DFT results

With DFT (PBEsol), we obtain for primitive-mixed CuAu copper zinc tin sulphide (-3.6% biaxial (001) strain at constant perpendicular cell length) a density of states N(E) averaged over approximately E_F ± 0.2 eV of 0.036 states/eV per atom, a strain energy per atom of 29.75 meV atom⁻¹ and a mean biaxial stress (tension positive) of -7.431 GPa.
Calculations on LiSrCuF6 (P312) with r2SCAN meta-GGA yield a largest local spin magnetic moment μ_spin of 1.238 μB.
Calculations on Ag1 In1 S4 Zn2 (I4̄2m, no. 121) with r2SCAN+D3(BJ) yield a mean atomic volume of 21.6 Å³/atom.
Calculations on Ir1 K1 S2 (P3m1, no. 156) with HSE06 hybrid DFT yield a theoretical density of 5.647 g/cm^3, a mean NN distance of 2.550 angstrom, an a of 3.697 angstrom, a c-axis length of 7.338 angstrom and a mean radius of the first coordination shell around the potassium site of 2.987 angstrom.
With DFT-LDA, we obtain for Cl5 Cs1 Mg1 Rb2 (Immm, no. 71) a mean atomic volume of 29.4 Å³/atom.
With r2SCAN meta-GGA, we obtain for B2 CoHf (Pm3̄m, no. 221) (lattice fixed to that of CoIn) (remark: without LO-TO splitting) a top zone-centre optical mode of 202 cm⁻¹.
With HSE06 hybrid DFT, we obtain for La3As2P (P-3m1) (remark: doubtful: the gap is so narrow that the bands may be crossed or inverted) a calculated electronic band gap of 0.02 eV.
With HSE06 hybrid DFT, we obtain for ordered K₀.₅Na₀.₅LiTe (P4mm, no. 99) a theoretical density of 3.308 g/cm^3, a mean NN distance of 3.021 angstrom, an a of 4.686 angstrom, a c-axis length of 7.570 angstrom and an average distance from the Te site to its 4 nearest neighbors of 2.826 angstrom.